Crystal; System; Method; Remark; Reaction barrier referenced to the separately adsorbed reactants [eV]
cyclo[C(O)CCH2CHCCCH2CH2]_ad + O_ad → cyclo[C(O)CCHCHCCCH2CH2]_ad + OH_ad on the (100) surface of Ir; -; r2SCAN+rVV10//rev-vdW-DF2; the same calculation in rev-vdW-DF2 missed its lab check; 1.34
hydrogen-assisted abstraction RhCl3* + H* → RhCl2* + HCl* on Rh(111) precovered with 11.9 H per nm²; slab area 1.01 × 10⁻¹⁴ cm² per cell; r2SCAN+rVV10//rev-vdW-DF2; "the same calculation in rev-vdW-DF2 missed its lab check on clean surfaces' barriers; the barrier may be too high, as the path starts above the reactants' lowest state; the barrier may be too low, as DFT didn't follow the whole path; DFT didn't follow the whole path; the slab's lower magnetic state isn't used"; 1.70